Computed values

We ran optB88-vdW//rev-vdW-DF2 on NH2 adsorbed on Rh(211) precovered with 1.7 (Cp) per nm² (1.78 nm² cell) (remark: the same calculation in rev-vdW-DF2 missed its lab check on clean surfaces; the search may have missed a lower arrangement of the layer) and found that its formation energy (against NH3(g) and H2(g)) is -0.92 eV.